Computed values

monoclinic hafnia [No. 14], O self-interstitial (O_i), charge +1, spin 1/2, about C1 symmetry, nucleus: O with 1 O at 1.38 Å and 3 Hf at 2.17 to 2.77 Å, part of the defect and with the most spin; hybrid DFT (HSE06); principal ¹⁷O hyperfine value (smallest in size): 57.8 MHz; principal ¹⁷O hyperfine value (middle in size): 59.6 MHz; principal ¹⁷O hyperfine value (largest in size): -248 MHz; core-polarization part of the isotropic ¹⁷O hyperfine coupling: 88.4 MHz
low quartz (silicon dioxide), Cr dopant on a Si site (Cr_Si), charge +1, spin 1/2, about C2 symmetry, nucleus: O with 1 Cr at 1.68 Å and 1 Si at 1.69 Å, 1.68 Å from the atom with the most spin, mean of 2 alike; hybrid DFT (HSE06); principal ¹⁷O hyperfine value (smallest in size): 4.54 MHz; principal ¹⁷O hyperfine value (middle in size): 16.5 MHz; principal ¹⁷O hyperfine value (largest in size): -21.2 MHz; core-polarization part of the isotropic ¹⁷O hyperfine coupling: -0.67 MHz
α-Al2O3 [R-3c], C on O's site next to N on O's site, charge +2, spin 1/2, about C1 symmetry, nucleus: O with 1 C at 1.49 Å and 3 Al at 1.87 to 2.09 Å, 1.49 Å from the atom with the most spin; hybrid DFT (HSE06); principal ¹⁷O hyperfine value (smallest in size): 2.08 MHz; principal ¹⁷O hyperfine value (middle in size): 3.58 MHz; principal ¹⁷O hyperfine value (largest in size): -26.9 MHz; core-polarization part of the isotropic ¹⁷O hyperfine coupling: 6.46 MHz
β-Ga2O3 [C2/m], Cu on Ga's site, charge 0, spin 1, on the Ga site with 6 O at a mean 2.00 Å, about Cs symmetry, nucleus: O with 2 Ga at 1.84 to 1.94 Å and 1 Cu at 1.97 Å, 1.97 Å from the atom with the most spin, mean of 2 alike; hybrid DFT (HSE06); principal ¹⁷O hyperfine value (smallest in size): -15.7 MHz; principal ¹⁷O hyperfine value (middle in size): -15.9 MHz; principal ¹⁷O hyperfine value (largest in size): -61.3 MHz; core-polarization part of the isotropic ¹⁷O hyperfine coupling: 12.1 MHz